Simulation summary

Compound, Case, Method, Remark, E_ads (negative for stable adsorption) [eV]
"adsorbed XeF2 on a hydroxylated monoclinic HfO2(-111) slab with 2.3 terminal OH, 2.3 bridging OH and 2.3 H2O per square nanometre", "intact molecule, surface coverage 0.76 nm^-2", RPBE-D3//r²SCAN+rVV10, "not checked against measurements; at best metastable, as a reacted form is lower in r2SCAN+rVV10", -0.46
"SiMe3Cl adsorbed on bare α-quartz SiO2(0001), closed by siloxane bridges", "intact molecule, surface coverage 0.70 nm^-2", RPA+rSE@PBEsol//r²SCAN+rVV10, not checked against measurements, -0.30
"NEt3 adsorbed on Si(100)-(2×1), with one Cl on each dimer atom", "coverage 0.85 per nm², intact", HSE06-D3//r²SCAN+rVV10, not checked against measurements, -0.43
trimethylaluminum (TMA) adsorbed on clean NiAl(110), "intact molecule, surface coverage 1.08 nm^-2", r²SCAN+rVV10, "this method missed its lab check; counts from the monomer, though the vapour can be largely dimers", -1.06